Crystal	System	Functional	Remark	Result
freestanding HfO2 membrane with (110) faces and 3 cation layers, derived from the polar oIII polymorph (Pca2_1)	polar axis c, bare	HSE06 on r2SCAN+rVV10 geometries	not checked against measurements; it may have no barrier to the lower form; only metastable	surface energy σ (mean of both faces) 1.88 J/m2; energy above the bulk monoclinic (P21/c) polymorph 1496.9 meV per cation; absolute difference in E_vac between the top and bottom surfaces 0.02 eV
vacuum-separated ZrO2 (001) slab containing 6 cation planes and constructed from the antipolar orthorhombic structure (space group Pbca)	indexed on a 10.1 × 5.3 × 5.1 Å cell, at -1.5% biaxial strain, bare	PBEsol on r2SCAN+rVV10 geometries	not checked against measurements	surface energy σ (mean of both faces, relative to the equally strained crystal) 1.70 J/m2; E_rel (ref. bulk m-phase, P21/c, at zero strain) 510.2 meV per cation; relative energy of the identically strained bulk counterpart (unstrained monoclinic P21/c bulk taken as zero) 56.1 meV per cation; absolute difference in E_vac between the top and bottom surfaces 0.00 eV
T-phase (P42/nmc) Hf0.5Zr0.5O2 (001) film with 2 layers of metal ions and vacuum on both sides	indexed on a 3.6 × 3.6 × 5.2 Å cell, Hf and Zr in alternate planes, in-plane lattice relaxed, with areas as cut, bare, held to its symmetry	HSE06 on r2SCAN+rVV10 geometries	not checked against measurements; keeps its phase only while its symmetry is held	surface energy σ (mean of both faces) 0.59 J/m2; energy above the bulk monoclinic (P21/c) polymorph 595.0 meV per cation; absolute difference in E_vac between the top and bottom surfaces 0.00 eV